Simulation summary

Cu₃Al (Pmmn, #59), Cu content 0.2 at.% above stoichiometry, b axis longer than a by PBEsol + dilute-defect thermodynamics (remark: the same calculation in r2SCAN missed its lab check on diffusion in compounds; a lower path may exist) → Arrhenius activation energy of Dc for the Al antisite-vacancy pair at 300 °C, including defect formation and migration 2.79 eV, Arrhenius activation energy of Dc for the Cu antisite-vacancy pair at 300 °C, including defect formation and migration 2.15 eV, effective diffusion activation energy parallel to c at 300 °C, divacancy mechanism, including formation and migration terms 3.35 eV
Cr in fcc Au: grain-boundary diffusion, Σ9 (221)[1-10] symmetric tilt by GGA-PBEsol (remark: the same calculation in r2SCAN missed its lab check) → relative energy of substitutional Cr, referenced to the most stable Cr state there 0.00 eV, relative energy of the substitutional Cr–vacancy pair on Au sites, referenced to the most stable Cr state there 0.59 eV, energy penalty for Cr as an interstitial or interstitialcy relative to its most stable state there 0.89 eV
gas-phase reaction InMe2Cl → InMe2 + Cl by PBE0-D3(BJ) (remark: not checked against measurements) → bond dissociation energy at 298 K (as an enthalpy) 417.7 kJ mol⁻¹, entropy of reaction, ΔS_rxn (T = 298 K, P = 1 bar) 134 J/(mol K)
NbI5 adsorbed on Si-terminated NbSi2(10-12) by rev-vdW-DF2 (remark: this method missed its lab check; some starts fell apart, so it may be short-lived) → adsorption energy, with more negative values meaning stronger binding -3.54 eV, E_f [reference phases: Nb(s), HI(g), H₂(g)] -6.83 eV
titanium adsorption system on fcc iridium (111) with one adsorbed atom per cell, surface cell area 102 Å² by r²SCAN + Boltzmann transport (remark: this method missed its lab check) → degree of diffuse electron scattering, 1 - p (0 when purely specular) 0.697, resistivity increase due to surface scattering times film thickness, per surface, for thick films 4.09 μΩ cm nm, diffuse surface scattering cross section per defect 19.6 Å², defect-induced increase in the resistivity-thickness product, scaled to a defect density of 1 nm⁻² 1.15 μΩ cm nm
tetragonal (P42/nmc) Hf0.5Zr0.5O2 with W on 12.5% of the cation sites and compensating vacancies on 6.25% of the cation sites, stress-free, one quasi-random Zr14Hf12W4O64 cell by HSE06 on r²SCAN+rVV10 geometries (remark: not checked against measurements; the tetragonal cell is distorted, and is tetragonal only on average) → computed electronic band gap (counting any defect levels) 4.02 eV
the aqueous equilibrium [ZnF3(H2O)2]⁻ ⇌ [ZnF3(OH)]²⁻ + H2O + H⁺ by LC-ωPBE-D3(BJ)/SMD//B3LYP-D4 with no outer waters and a literature proton hydration energy (remark: the same calculation in ωB97M-V/SMD missed its lab check; the method's mean absolute error on like measurements is 4.1 log units) → pKa value at 25 °C 10.7
an adlayer of atomic I on Sc/Si-terminated ScSi(010) (axes c < a < b), 1.16 nm² cell by r²SCAN+rVV10//rev-vdW-DF2 (remark: not checked against measurements; the program warned about an electronic state) → average formation energy per adsorbed species at 0.9 per square nanometre, relative to I2 in the gas phase -2.95 eV, average formation energy per adsorbed species at 1.7 per square nanometre, relative to I2 in the gas phase -2.90 eV, average formation energy per adsorbed species at 2.6 per square nanometre, relative to I2 in the gas phase -2.84 eV, average formation energy per adsorbed species at 3.4 per square nanometre, relative to I2 in the gas phase -2.81 eV, average formation energy per adsorbed species at 4.3 per square nanometre, relative to I2 in the gas phase -2.70 eV, average formation energy per adsorbed species at 5.2 per square nanometre, relative to I2 in the gas phase -2.61 eV
a-InGaZnO (In:Ga:Zn = 1:3:2), Zn atom (bonded to 4 O at 1.87 to 2.06 Å), quenched structure 3, no defects by r²SCAN with semicore states (remark: such values missed their lab check; a learned potential made the glass) → ⁶⁷Zn C_Q 27.6 MHz
Os₂Al₃ (I4/mmm, #139), V_Al, site point group 4mm, Wyckoff multiplicity 4 by r²SCAN + dilute-defect thermodynamics with r²SCAN vibrations (remark: this method missed its lab check on diffusion in compounds; uses lower magnetic states in which it wasn't relaxed) → log₁₀ of the thermal-equilibrium defect concentration per lattice site at 400 °C at exact stoichiometry -18.2, lg cd at thermal equilibrium, 400 °C, +0.2 at.% Al off stoichiometry, cd per lattice site -21.5, lg cd at thermal equilibrium, 400 °C, +0.2 at.% Os off stoichiometry, cd per lattice site -15.0
ZrO₂:Ba,Ta (3.12 and 6.25 cat%, respectively) in the monoclinic P21/c phase, zero stress, one Zr₂₉Ta₂BaO₆₄ special quasirandom structure (SQS) by r²SCAN+rVV10 → mean Bader charge on Ta atoms 3.04 e, mean Bader charge on Zr atoms 2.68 e, mean Bader charge on Ba atoms 1.54 e, mean Bader charge on O atoms -1.33 e
Ag atom occupying an Ti site in amorphous TiN, average over sites by RPBE on r²SCAN geometries (remark: not checked against measurements; a learned potential made the glass) → substitutional defect formation energy (bulk Ag and bulk Ti reservoirs) 3.96 eV